TASK gives F on N's site with added H near the interface of SiO2 on the polar faces of GaN (3.2 Å into the GaN from interface 1, the Ga face, (0001), of GaN against SiO2) (remark: one site in one model; one charge is only metastable; its depth differs with its charge; the same calculation in HSE06 missed its lab check) an energy of the +2/+1 transition level relative to the valence-band edge of GaN of -0.40 eV.